DFT results

rhombohedral YScSb2 (yttrium scandium antimonide) in R-3m, hafnium substituting for yttrium, site fraction 1/7 by r²SCAN => cell length a 4.256 Å, c 20.80 Å, average distance from the impurity site to the 6 nearest atoms 2.959 Å, relative change in mean atomic volume -1.643 %
In4Ga4As5Sb3 in Amm2, Ge substituting for Sb (site 2 of 2), 1 in 6 by r²SCAN => cell length a 4.216 Å, b lattice parameter 8.518 Å, c 24.44 Å, average distance from the impurity site to the 4 nearest atoms 2.529 Å, relative change in mean atomic volume -1.604 %
famatinite Cu3SbS4 in I-42m, zirconium substituting for antimony, site fraction 1/4 by r²SCAN => cell length a 5.367 Å, c 10.74 Å, average distance from the impurity site to the 4 nearest atoms 2.434 Å, relative change in mean atomic volume -0.177 %
rhombohedral intermetallic NiCu3Al in R3m by GGA-PBEsol => cell length a 2.589 Å, c 30.50 Å, density ρ 7.777 g cm⁻³, average nearest-neighbor distance 2.504 Å, minimum interatomic distance 2.471 Å
Ba2Pt3CuGe4 in C222, Al substituting for Pt (4-fold site), 1 in 9 by r²SCAN => cell length a 6.370 Å, b lattice parameter 6.343 Å, c 10.29 Å, average distance from the impurity site to the 4 nearest atoms 2.622 Å, relative change in mean atomic volume 0.548 %
indium(III) chloride, titanium substituting for indium in a sheet, site fraction 1/8 by r²SCAN => cell length a 6.453 Å, thickness excluding van der Waals radii 2.903 Å, average distance from the impurity site to the 6 nearest atoms 2.436 Å, ΔA_atom/A_atom -0.429 %
Y3Ag2Al in P4/mmm by r²SCAN => cell length a 3.604 Å, c 10.96 Å
tetragonal Ta3B2 (tantalum boride) in P4/mbm, zinc substituting for tantalum (6-fold site), site fraction 1/18 by r²SCAN => cell length a 6.172 Å, c 3.295 Å, average distance from the impurity site to the 6 nearest atoms 2.489 Å, relative change in mean atomic volume -0.149 %